* In2Ag3La4 (space group C2/m): r²SCAN worst-axis resistivity scaling figure of merit ρ_0 × λ 45.8 ×10⁻¹⁶ Ω m², degree of transport spin polarisation 9 %